DFT (LDA) gives cubic Laves phase LaAl2 [Fd-3m] a mean atomic volume of 21.3 Å3/atom.
PET-OMAD-S (machine-learned potential) predicts that hexagonal AgCuTi [#191] has a bulk modulus of 132 GPa.
DFT-r2SCAN predicts that IrNiCu2 [C2/m] (-2% biaxial strain in the (100) plane) has a theoretical energy band gap of 0.00 eV.
DFT-PBEsol gives half-Heusler MnPtSn [F-43m] a ΔEf of -0.27 eV atom⁻¹.
BEEF-vdW predicts that tetragonal Co2CuTi3 [#123] has a ΔEf of -0.25 eV atom⁻¹.
PET-OMAD-S (machine-learned potential) predicts that B2Al5P7 [R3m] has a G_VRH of 49.56 GPa, an E_Hill of 126.6 GPa, an elastic tensor component C11 of 156.1 GPa, an elastic tensor component C12 of 58.98 GPa, an elastic tensor component C13 of 54.52 GPa and an elastic tensor component C33 of 211.5 GPa.
vdW-DF3-opt1 gives Hf5TaSiC3 [P3m1] a DOS within ~0.2 eV of EF of 0.477 states/eV per atom.
DFT-PBEsol gives orthorhombic O3PtSr [#63] an electron effective mass of 1.22 m0.